Computed values

Crystal; System; Functional; Remark; Electric quadrupole coupling constant C_Q of the O-17 nucleus [MHz]
a-InGaZnO4 (cooling rate 270 K/ps); "O atom (bonded to 1 In and 2 Ga; 3.78 Å from the defect) at an O vacancy (charge 0; the missing O was bonded to 1 In and 2 Zn; nearest metals Zn at 1.4 Å, In at 1.7 Å, Zn at 1.8 Å, In at 3.2 Å and Zn at 3.5 Å)"; HSE06 on r2SCAN geometries; "such values missed their lab check; a learned potential made the glass; the structure isn't a minimum in HSE06; the sign means little, as η is near 1"; 3.35